Calculations on interstitial Mg (Mg_i) in zinc-blende ZnS with DD-RSH-CAM yield a distance between Mg and its nearest neighbor S in the +2 charge state of 2.33 angstrom and a distance between Mg and its nearest neighbor S in the +1 charge state of 2.40 angstrom.